Q: What does rev-vdW-DF2//r²SCAN+rVV10 give for the reaction [C3H4F3S]* + Ru(tmm)(CO)3 → [C3H4F3S]Ru(tmm)(CO)2* + CO (Ru(tmm)(CO)3 = tricarbonyl(trimethylenemethane)ruthenium) at a full inhibitor layer of CF3C2H4SH (bound by CF3C2H4SH → C3H4SF3* + ½ H2; 5.6 per nm²), less one molecule per cell, on bare TiN(100) (1.78 nm² cell) (remark: not checked against measurements; from a constrained structure, not a true saddle)?
A: The apparent activation energy relative to the separated reactants is 4.33 eV.